Calculated properties

compound; symmetry; case; method; remark; result
monoclinic ZrO2; P21/c; N on O's site next to Y on Zr's site, charge +1, spin 1/2, on the O site with 3 Zr at a mean 2.09 Å, about C1 symmetry, nucleus: Zr with 7 O at 2.07 to 2.32 Å, 3.19 Å from the atom with the most spin; PBEsol on HSE06 geometries; -; "quadrupole coupling eQVzz/h of ⁹¹Zr -47.1 MHz; net spin on the atom (in its Voronoi cell) 0.009 electrons"
adsorbate-free wurtzite-structure ZnO(101̄0); -; ordered monolayer of the amine C6H7N (R-NH2 → RNH2*, R = phenyl), areal density 2.39 nm⁻², 2-molecule supercell; r²SCAN+rVV10 on rev-vdW-DF2 geometries; not checked against measurements; reaction energy per molecule (from the uncoated surface and the gas, negative if favourable) -1.83 eV
zinc-blende GaP; F-43m; Hf on Ga's site, net spin 0 μB at charge +1 and 1 μB at charge 0; r2SCAN; such barriers missed their lab check, and real ones can be far lower; Marcus capture barrier (electron capture at charge +1) 0.74 eV
In-Ga-Zn oxide (amorphous, 1:4:1 metal atomic ratio); -; "O atom (of a hydroxyl; neighbours Zn at 2.01 Å (which has 4 O), In at 2.27 Å (5 O), In at 2.62 Å (7 O); H at 0.970 Å; 0.97 Å from the defect) at interstitial H (charge +1; as a hydroxyl; nearest metals Zn at 2.4 Å, In at 2.7 Å, In at 2.8 Å, Zn at 2.9 Å and Ga at 3.2 Å)"; r²SCAN with half a core hole; "such values missed their lab check; a learned potential made the glass"; "shift of the onset of the O K-edge absorption (relative to the same atom without the defect) 2.28 eV; shift of the centroid of the O K-edge absorption (relative to the same atom without the defect) 1.36 eV"
an N dangling bond (backed by two Si and one Ga) with added H near the interface of Si3N4 on the polar faces of GaN; -; 1.1 Å into the amorphous Si3N4 from interface 1, the Ga face, (0001), of GaN against Si3N4; r2SCAN; "one site in one model; a lower structure may be missing; a form with H as a separate proton is probably lower; not checked against measurements"; "binding energy (positive if bound) relative to a free H atom (charge 0 before and after) 4.03 eV; binding energy (positive if bound) relative to a free H atom (Fermi level at the VBM of GaN) 3.53 eV"
hafnium zirconate; Pc, #7; C_O-Ga_Hf associate, polar orthorhombic phase, Hf and Zr in alternate (001) planes, charge +1, at a 4-fold site of O, C1 symmetry, local vibrational mode: the 2nd highest of 2, an asymmetric O-C-Zr stretch; r2SCAN; may lie within the host's longitudinal optical band; "share of the mode's kinetic energy (on the defect's C) 0.48; share of the mode's kinetic energy (on an O 1.45 Å from the defect's C) 0.20; share of the mode's kinetic energy (on an O 1.50 Å from the defect's C) 0.04"
interstitial H in amorphous In-Sn-Zn oxide (In:Sn:Zn = 4:1:1); -; 150-atom sample no. 2, Fermi level at the conduction band minimum, against ½H2; HISS; "a learned potential made the glass; the activation energy is too high, to judge by measurements on In-Ga-Zn oxides"; lowest formation energy plus long-range migration barrier (charge +1) -0.04 eV
reaction [Sn(H₂PO₄)(OH)₃(H₂O)₂](aq) ⇌ [Sn(HPO₄)(OH)₃(H₂O)₂]⁻(aq) + H⁺(aq); -; ligand, in any protonation state: phosphate; LC-ωPBE-D3(BJ)/SMD//B3LYP-D4 with no outer waters and a literature proton hydration energy; "the same calculation in ωB97M-V/SMD missed its lab check; the method's mean absolute error on like measurements is 4.1 log units"; pKa at 25 °C 2.7
low-cristobalite SiO₂(101) (single-silanol coverage: 4.9 nm⁻²); -; band of the bend of OH bonded to Hf and Si (one mode per cell) at the reacting site before the step O-HfCl3* + H2Se → O-HfCl2(SeH)* + HCl (earlier: HfCl4 binds at O-H and loses Cl as HCl), computational cell 1.6 nm² in area; PBEsol; not checked against measurements; infrared intensity (per cell, field normal to the surface) 78 km/mol
substitutional Sn on an Zn site near the amorphous Al₂O₃/amorphous InGaZn₄O₇ interface; -; at a depth of 0.3 Å in amorphous Al₂O₃ from interface 2, 3-fold coordinated by O; HISS; "one site in one model; a metastable level in HSE06; the same calculation in HSE06 missed its lab check"; "transition level above valence band of amorphous InGaZn4O7 (+2/+1) 2.68 eV; transition level above valence band of amorphous InGaZn4O7 (+1/0) 2.18 eV"
amorphous In-Ga-Zn oxide (In:Ga:Zn = 4:1:1); -; "O atom (bonded to 3 In and 1 Ga; 3.95 Å from the defect) at interstitial H (charge -1; as a hydroxyl; nearest metals In at 2.6 Å, In at 2.6 Å, In at 2.7 Å, Ga at 3.1 Å and In at 3.1 Å)"; r2SCAN; "not checked against measurements; a learned potential made the glass; metals trap two of the electrons, and in HSE06 such forms are almost never as stable as charge +1; includes a lasting rearrangement of the glass; without the cell's charged background, about 0.2 eV higher per unit of positive charge; with the core hole its sign may differ"; "initial-state O 1s binding-energy shift (relative to its element's mean in the defect-free film) 0.25 eV; initial-state O 1s binding-energy shift (relative to the same atom without the defect) 0.00 eV"
rhombohedral perovskite lanthanum aluminium oxide; -; Sb_Al center, charge 0, atom: O with 1 Al at 1.88 Å, 1 Sb at 2.08 Å and 4 La at 2.50 to 3.02 Å, 2.1 Å from the defect; r²SCAN ΔSCF; such values missed their lab check; "core-level O 1s binding-energy shift (relative to the perfect crystal) 0.08 eV; initial-state part of the O 1s shift (relative to the perfect crystal) 0.36 eV; final-state (screening) part of the O 1s shift (relative to the perfect crystal) -0.28 eV"
ZrSSe (S-Zr-Se from the bottom) on ZrSe₂ bilayer as its top layer slides from the AbC AbC into the AbC BcA stacking; -; stacking listed bottom to top, anions in uppercase, layers strained to a common in-plane lattice constant; rev-vdW-DF2; not checked against measurements; "lattice constant 3.740 Å; change in the electrostatic potential step (vacuum above minus below) -72.0 mV; switchable 2D polarization (half the magnitude of the change in the vertical dipole per area) 0.319 pC/m"
atomic P adsorbed on Pt(111); -; -; optB88-vdW//rev-vdW-DF2; the same calculation in rev-vdW-DF2 missed its lab check; formation energy (against PH3(g) and H2(g)) -2.27 eV
o-hafnium(IV) oxide; Pca2₁, #29; Li_Hf center; r2SCAN; the spin is unsure; unpaired electrons (charge +3) 0.0
polar o-Hf₀.₅Zr₀.₅O₂ with 6.25% of the cations replaced by Er and 1.56% of the O sites left vacant as compensation; -; -2% biaxially strained (111) film, disorder represented by a single Hf₁₅Zr₁₅Er₂O₆₃ SQS, concerted polarization flip via Pbcm as the oxygens pass between cations from one side of their plane to the other; r²SCAN+rVV10; -; "mean travel of the anions relative to the cations 0.680 Å; effective charge of an anion over its travel -2.02 e"
the reaction Ru(cymene)(chd)* → Ru(cymene)* + chd* on Ru(10-11); -; chd: 1,3-cyclohexadiene, cymene: p-cymene; rev-vdW-DF2; this method puts whole depositions too far uphill; reaction energy (each species adsorbed separately) -3.32 eV
the reaction CH3I* → CH3* + I* on Si-terminated Mo5Si3(110); -; -; rev-vdW-DF2; not checked against measurements; reaction energy (each species adsorbed separately) -1.62 eV
luzonite AlAs₄Ga₃; -; Re_Al center, alloy with an ordered atomic arrangement; r²SCAN with HSE06 band edges; a charge may not be stable; "highest stable charge 2 e; lowest stable charge -1 e"
cubic boron nitride; F4̄3m, #216; O_N-Hᵢ associate, charge +1, spin 1/2, about C3v symmetry, nucleus: H with 1 O at 1.14 Å and 1 B at 1.22 Å, part of the defect and with the most spin; DD-PBE0 on HSE06 geometries; this charge is never the stable one; "isotropic ¹H hyperfine coupling a 429 MHz; axial ¹H hyperfine coupling b (A∥ = a + 2b) 52.6 MHz; net spin on the atom (in its Voronoi cell) 0.285 electrons"
Ge(100)-(2×1), with one Br on each dimer atom; -; etch step (*Ge)2(*GeBr)GeBr + MeOH(g) → (*Ge)2(*GeBr)Ge(OCH3) + HBr(g) (MeOH replacing Br), 1.28 nm² cell; RPBE//r²SCAN+rVV10; "r2SCAN+rVV10 missed its lab check on barriers; the saddle may be that of another motion"; "activation barrier (from the adsorbed state) 1.54 eV; transition-state energy (relative to the separated reactants) 1.61 eV; reverse barrier (from the adsorbed products) 0.72 eV; overall barrier (largest rise from any state to a later one, desorption included) 1.61 eV"
YAG (yttrium aluminium garnet); -; Br_O center; r2SCAN; this charge state isn't settled; "distance from the Br atom to its nearest neighbour, Al (charge 0) 2.29 Å; displacement of the Br atom from the lattice site (charge 0) 0.30 Å"
Si–H oxidation in SiH(SiH₃)₂–H (Si model cluster) by HO₂⁻(aq); -; stepwise oxidative pathway, 1 M etchant, 2 added explicit waters; ωB97M-V/C-PCM//B3LYP-D4; "this method missed its lab check; the change with temperature is unreliable; probably too high, as this functional overestimates saddles with a long O-O bond"; log10 of the Eyring rate per bond in s⁻¹ (80 °C, 1 mol/L of etchant) 0.0
the aqueous oxidation of the Si-H bond of SiH(SiH3)2-H (a cluster model of silicon) by H2O2; -; 6 further explicit waters, etchant at 1 mol/L, multistep oxidation; PBE0-D3(BJ)/SMD//B3LYP-D4; this method missed its lab check; "Gibbs energy barrier at 25 °C (largest rise from the reactants or any minimum reached first) 132.2 kJ/mol; log10 of the Eyring rate per bond in s⁻¹ (25 °C, 1 mol/L of etchant) -10.4"